Compound, Case, Theory, Intensity-weighted mean harmonic frequency [cm-1]
2×1-reconstructed (100) face of silicon with each row consisting of identically oriented NH2–Si–Si–H dimers, "band of the symmetric N-H stretch of NH2 bonded to Si (4 modes per cell), 1.2 nm² cell", DFT-PBEsol, 3390